r2SCAN+U shifted to the HSE06 gap run on Li2Ni2PtO6 (space group C2/m) finished: refractive index at long wavelengths = 2.41, electronic permittivity = 5.80, refractive index at 589 nm = 2.79, birefringence at long wavelengths = 0.472, birefringence at 589 nm = 0.855, onset of direct absorption at 1 per μm = 1.99 eV
r2SCAN+rVV10 shifted to the HSE06 gap run on K3GdI6 (space group C2) finished: refractive index at long wavelengths = 1.75, electronic permittivity = 3.05, refractive index at 589 nm = 1.78, birefringence at long wavelengths = 0.005, birefringence at 589 nm = 0.006, Abbe number = 29
r2SCAN+rVV10 shifted to the HSE06 gap run on Hg2PCl2 (space group C2/m) finished: refractive index at long wavelengths = 2.46, electronic permittivity = 6.04, refractive index at 589 nm = 2.62, birefringence at long wavelengths = 0.106, birefringence at 589 nm = 0.133, Abbe number = 12
r2SCAN+U shifted to the HSE06 gap run on Sr2FeNbO6 (space group P2_1/c) finished: refractive index at long wavelengths = 2.16, electronic permittivity = 4.66, refractive index at 589 nm = 2.24, birefringence at long wavelengths = 0.010, birefringence at 589 nm = 0.010, Abbe number = 19
r2SCAN+rVV10 shifted to the HSE06 gap run on Rb4H3Cl (space group Cmmm) finished: refractive index at long wavelengths = 1.59, electronic permittivity = 2.53, refractive index at 589 nm = 1.63, birefringence at long wavelengths = 0.002, birefringence at 589 nm = 0.003, Abbe number = 21
r2SCAN+rVV10 shifted to the HSE06 gap run on NdBr2F (space group R3m) finished: refractive index at long wavelengths = 1.90, electronic permittivity = 3.60, refractive index at 589 nm = 1.94, birefringence at long wavelengths = 0.011, birefringence at 589 nm = 0.012, Abbe number = 32
r2SCAN+rVV10 shifted to the HSE06 gap run on LaCeH2Br4 (space group P-6m2) finished: refractive index at long wavelengths = 1.87, electronic permittivity = 3.48, refractive index at 589 nm = 1.89, birefringence at long wavelengths = 0.066, birefringence at 589 nm = 0.072, Abbe number = 46
r2SCAN+rVV10 shifted to the HSE06 gap run on vacancy-ordered double perovskite Cs2SnCl6 finished: refractive index at long wavelengths = 1.75, electronic permittivity = 3.05, refractive index at 589 nm = 1.77, Abbe number = 37, onset of direct absorption at 1 per μm = 4.31 eV, calculated onset above band gap = 0.36 eV; vs experiment: refractive index = 1.672 (cubic, at 589 nm)
r2SCAN shifted to the HSE06 gap run on Zn2SiO4 (space group R-3) finished: refractive index at long wavelengths = 1.67, electronic permittivity = 2.79, refractive index at 589 nm = 1.69, birefringence at long wavelengths = 0.019, birefringence at 589 nm = 0.020, Abbe number = 54; vs experiment: refractive index = 1.691 (willemite, at 589 nm), size of the birefringence = 0.02 (rhombohedral)
r2SCAN shifted to the HSE06 gap run on CsDy2CuS4 (space group Cmcm) finished: refractive index at long wavelengths = 2.37, electronic permittivity = 5.63, refractive index at 589 nm = 2.53, birefringence at long wavelengths = 0.120, birefringence at 589 nm = 0.146, onset of direct absorption at 1 per μm = 3.35 eV
r2SCAN+rVV10 shifted to the HSE06 gap run on USnBr6 (space group P-1) finished: refractive index at long wavelengths = 1.97, electronic permittivity = 3.89, refractive index at 589 nm = 2.04, birefringence at long wavelengths = 0.086, birefringence at 589 nm = 0.104, onset of direct absorption at 1 per μm = 3.23 eV
r2SCAN+rVV10 shifted to the HSE06 gap run on TlCaBiI6 (space group P312) finished: refractive index at long wavelengths = 2.28, electronic permittivity = 5.20, refractive index at 589 nm = 2.47, birefringence at long wavelengths = 0.004, birefringence at 589 nm = 0.003, Abbe number = 8.3
r2SCAN+rVV10 shifted to the HSE06 gap run on LiAsO2 (space group P21/c) finished: refractive index at long wavelengths = 1.83, electronic permittivity = 3.36, refractive index at 589 nm = 1.87, birefringence at long wavelengths = 0.088, birefringence at 589 nm = 0.098, Abbe number = 31
r2SCAN shifted to the HSE06 gap run on BaMgO2 (space group P4/nmm) finished: refractive index at long wavelengths = 1.87, electronic permittivity = 3.48, refractive index at 589 nm = 1.90, birefringence at long wavelengths = 0.047, birefringence at 589 nm = 0.051, Abbe number = 39
r2SCAN shifted to the HSE06 gap run on Rb5IO6 (space group C2/m) finished: refractive index at long wavelengths = 1.69, electronic permittivity = 2.87, refractive index at 589 nm = 1.72, birefringence at long wavelengths = 0.015, birefringence at 589 nm = 0.017, Abbe number = 35
r2SCAN+rVV10 shifted to the HSE06 gap run on C4H14O8P2Zn (space group C2/c) finished: refractive index at long wavelengths = 1.55, electronic permittivity = 2.39, refractive index at 589 nm = 1.56, birefringence at long wavelengths = 0.026, birefringence at 589 nm = 0.027, Abbe number = 73